{"formula": "PdPtBr6", "sg": "R-3", "xc": "PBEsol", "remark": "doubtful: a missing or small moment may come from starting with too little spin, or none", "computed band gap [eV]": 0.0}